Compound & Space group & Method & Result \\
\hline
Ca$_{2}$Ir$_{2}$Ga$_{3}$Sn & Cm & DFT-r2SCAN & unscreened plasma energy of free electrons 4.50 eV; least unscreened plasma energy over polarisations 2.86 eV; lowest plasmon 14.31 eV; plasmonic quality −ε1/ε2 at 633 nm 0.40; sunlight absorbed by an opaque piece 43 %; daylight through a 10 nm film 37 % \\
Mg2CrTi3S8 & R-3m & DFT-r2SCAN & resistivity times mean free path along worst axis 57.8 ×10⁻¹⁶ Ω m²; spin polarisation of current 100 % \\
Na$_{3}$Li$_{3}$HgCl$_{8}$ & R-3m & DFT-r2SCAN & quadrupole coupling size (Li) 0.014 MHz; highest NQR line (Li) 0.007 MHz \\
Zr6RhGe2 & P-62m & DFT-r2SCAN & bulk modulus 124 GPa \\
BPI$_{3}$Br$_{3}$ & Pnma & r2SCAN+rVV10 & calculated least direct gap 2.09 eV; calculated band gap with spin-orbit coupling 1.98 eV \\
Mg$_{2}$HfO$_{4}$ & Fd-3m & r2SCAN with spin–orbit coupling & valence spin splitting 0.00 meV; valence spin splitting coefficient α 0.00 eV Å; conduction spin splitting 0.00 meV; conduction spin splitting coefficient α 0.00 eV Å \\
PbGa2PaBr8 & P2/m & r2SCAN+rVV10 & mean electron mass 9.20 electron masses \\
LaCu$_{3}$Zn$_{2}$ & Cmmm & DFT-r2SCAN & energy of formation -0.3 eV per atom \\